{"formula": "NiSi2", "sg": "I4/mmm", "case": "neutral Ni-on-Si antisite, under -0.75% of biaxial strain in the (001) plane, 24-atom cell, Ni-rich", "xc": "DFT (LDA)", "remark": "doubtful: it includes the strain energy of another functional's geometry", "ΔEf [eV]": -0.82}